Q: What does DFT (LDA) give for Sn substituting for Ti in 1T-TiS2 (P-3m1) (1 in 9)?
A: The theoretical energy gap between occupied and unoccupied states is 0.000 eV.

Task: estimate the SevenNet-l3i5 (machine-learned potential) result for tetragonal K₂MnI₅ (I4mm, no. 107).
Answer: lowest zone-centre optic mode frequency (negative when imaginary) -28.21 cm^-1